Calculated properties

DD-PBE0 on HSE06 geometries gives silicon-site rhodium in 3C-SiC (space group F-43m, #216) (3C polytype, charge 0, spin 1/2, about C3v symmetry, nucleus: C with 3 Si at 1.86 Å and 1 Rh at 2.03 Å, 2.03 Å from the atom with the most spin) a carbon-13 contact hyperfine coupling of 19.5 MHz, a dipolar ¹³C hyperfine coupling constant T (A∥ = a_iso + 2T) of 16.5 MHz and a site spin magnetisation (Voronoi-cell integration) of 0.170 electrons. HSE06 gives Mg on C's site next to Sn on C's site in C (space group Fd-3m) (charge -1, spin 1/2, about C1 symmetry, nucleus: C with 4 C at 1.47 to 1.57 Å, 2.38 Å from the atom with the most spin) a carbon-13 contact hyperfine coupling of 17.3 MHz, a dipolar ¹³C hyperfine coupling constant T (A∥ = a_iso + 2T) of 1.33 MHz, a site spin magnetisation (Voronoi-cell integration) of 0.014 electrons, a s-orbital spin population in the atom's PAW sphere of 0.002 electrons and a p-orbital spin population in the atom's PAW sphere of 0.005 electrons.